DFT results

H in a subsurface interstitial site of stepped Ir(211), hydrogen overlayer of 15.1 atoms/nm² (11 per cell), most loosely bound atom at its most stable interstitial site 2.15–4.3 Å deep, others left adsorbed / rev-vdW-DF2 / frozen-host frequency of the lowest-lying of the three vibrational modes of the hydrogen atom 477 cm^-1 / ν_mid(H) (middle of 3 modes, fixed host) 527 cm^-1 / H vib. freq. (fixed host, max. of 3 modes) 605 cm^-1
additional H atom in a-Ta4N, single-cell value, site of lowest energy, neighbors Ta (1.96 Å), Ta (2.00 Å), Ta (2.05 Å), Ta (2.06 Å) / DFT-r2SCAN (remark: a learned potential made the glass) / H vib. freq. (lowest of 3, fixed host) 911 cm^-1 / ν_2 of H (fixed host, ν_1 ≤ ν_2 ≤ ν_3) 1164 cm^-1 / ω_max of the three H vibrational modes in the frozen-host approximation 1205 cm^-1
the transition state for diffusion of H into the Ru(10-11) surface, the most weakly bound atom of an adsorbed layer of 15.1 H atoms/nm² (10 per cell), with the others left on the surface, between its most stable site up to 2.15 Å deep and that 2.15 to 4.3 Å deep / rev-vdW-DF2 / H vibrational frequency (lower of two transverse modes, frozen lattice) 1625 cm^-1 / ν_⊥(H) (higher of two modes perpendicular to the path, fixed host) 1830 cm^-1
subsurface interstitial H under the Si-terminated MnP-type RhSi(011) surface, axes b < a < c, the most weakly bound atom of an adsorbed layer of 10.1 H atoms/nm² (8 per cell), with the others left on the surface, most stable site up to 2.15 Å deep / rev-vdW-DF2 / frozen-host frequency of the lowest-lying of the three vibrational modes of the hydrogen atom 610 cm^-1 / ν_mid(H) (middle of 3 modes, fixed host) 987 cm^-1 / H vib. freq. (fixed host, max. of 3 modes) 1206 cm^-1